Calculated properties

| crystal | system | functional | remark | result |
|---|---|---|---|---|
| reaction Rh(acac)(CO)2* → Rh(acac)(CO)* + CO* on Rh(100) | acac: acetylacetonate | harmonic transition-state theory on rev-vdW-DF2 | this method missed its lab check on barriers | log10 of the forward rate constant in s⁻¹ at 200 °C 10.5; log10 of the forward rate constant in s⁻¹ at 300 °C 10.9; log10 of the forward rate constant in s⁻¹ at 400 °C 11.2; log10(k_rev/s⁻¹) at 300 °C, per site at unit coverages 9.6; log10 of the fraction of gas-phase collisions with the surface that lead to reaction at 300 °C 0.0 |
| the reaction IrO(MeCp)* → Ir(MeCp)* + O* on Ir(100) | - | harmonic transition-state theory on r2SCAN+rVV10//rev-vdW-DF2 | the same calculation in rev-vdW-DF2 missed its lab check on barriers; an adsorbate's ring lies on the surface, and has nearly left its metal | log10 of the forward rate constant in s⁻¹ at 200 °C 6.9; log10 of the forward rate constant in s⁻¹ at 300 °C 7.9; log10 of the forward rate constant in s⁻¹ at 400 °C 8.6 |
| (CH3)2NNH2* → N(CH3)2* + NH2* on Ru(0001) precovered with 5.9 Cl atoms/nm² | 1.02 nm² surface supercell | harmonic transition-state theory on rev-vdW-DF2 | this method missed its lab check on clean surfaces' barriers; may be too fast, as any rise to the separated fragments isn't counted | log10 of the forward rate constant in s⁻¹ at 200 °C 6.6; log10 of the forward rate constant in s⁻¹ at 300 °C 7.6; log10 of the forward rate constant in s⁻¹ at 400 °C 8.3 |